| Formula | System | Method | Remark | Result |
|---|---|---|---|---|
| AlN(10-10) clean surface | reaction In (adatom) + Al (top layer) → In (top layer) + Al (adatom) (an adatom's exchange into the top layer), 1.23 nm² cell | rev-vdW-DF2//r²SCAN+rVV10 | not checked against measurements | energy of the products relative to the reactants 2.17 eV |
| the aqueous equilibrium C2H5O7P2³⁻ ⇌ C2H4O7P2⁴⁻ + H⁺ | ligand, in any protonation state: 1-hydroxyethane-1,1-diphosphonate | LC-ωPBE-D3(BJ)/SMD//B3LYP-D4 with no outer waters and a literature proton hydration energy | the same calculation in ωB97M-V/SMD missed its lab check; the method's mean absolute error on like measurements is 3.8 log units | dissociation constant (pKa, 25 °C) 21.9 |
| SiH3* dissociation to SiH2* + H* on the Ti5Si3(0001) surface exposing both Si and Ti | - | harmonic transition-state theory on RPBE//rev-vdW-DF2 | its magnetic state may differ from rev-vdW-DF2's; the program warned about an electronic state | log10 of the backward rate constant in site⁻¹ s⁻¹ at 300 °C and unit coverages 2.3 |
| Sn-doped InP (F-43m, 3.1×10²⁰ cm⁻³, 1.56% of In sites substituted) | periodic array of neutral dopants, at the undoped r2SCAN+rVV10 lattice, site symmetry -43m | DFT-r2SCAN | not checked against measurements | interatomic distance from Sn averaged over its first nearest neighbors (1NN) 2.560 angstrom; Sn off-centering distance 0.00 angstrom; mean radius R1 of the replaced atom's first coordination shell in the dopant-free host 2.549 angstrom |
| SiFN(CH3)2 on the silicon-terminated (021) surface of C49-phase TiSi2 (lattice parameters a < c < b) | - | optB88-vdW//rev-vdW-DF2 | the same calculation in rev-vdW-DF2 missed its lab check | formation energy, gas references CH4, NH3, SiH4, HF and H2 -0.73 eV |
| F at the asymmetric 35.4° grain boundary (1 -4 1)/(-11 -4 5) (Σ27) in L12 Al3Sc | lowest arrangement found, 1.88 solute atoms per nm² | LAK + Landauer transport | the same calculation in r2SCAN missed its lab check on pure metals' clean boundaries; the solute changed the boundary's structure | solute contribution to the specific grain boundary resistance 0.214 fΩ m²; ASR (area-specific resistance) 2.00 fΩ m²; mean electron reflectivity seen from the (1 -4 1) grain 53.8 %; mean electron reflectivity seen from the (-11 -4 5) grain 52.7 %; Landauer conductance per unit area 0.2665 ×10¹⁵ S/m² |
| the gas-phase reaction Rh(CH2CHCHCH2)Cp → Rh(CH2CHCHCH2) + Cp | - | RPBE//PBE0-D3(BJ) | not checked against measurements | molar reaction enthalpy at 298 K 365.0 kJ/mol |
| the gas-phase reaction Hf(CH3O)3Cp + HOSiH2OSiH2OH → Hf(OSiH2OSiH2OH)(CH3O)2Cp + CH3OH | second reactant: a molecular model of a pair of neighbouring silanols; surface modeled: silica | transition-state theory with Eckart tunneling on r²SCAN-D4//ωB97X-D3(BJ) | not checked against measurements; a proton relay through the neighboring OH wasn't searched, and can be far lower; overstated, as the saddle lies below the reactants | log10(k∞/cm³ molecule⁻¹ s⁻¹) at 100 °C -10.1; log10(k∞/cm³ molecule⁻¹ s⁻¹) at 200 °C -11.7; log10(k∞/cm³ molecule⁻¹ s⁻¹) at 300 °C -12.8; log10(k∞/cm³ molecule⁻¹ s⁻¹) at 400 °C -13.5 |